EuBiVO5 in P-1 was studied in r2SCAN, where its ρλ along the worst axis equals 485 ×10⁻¹⁶ Ω m² and its current spin polarization equals 100 %.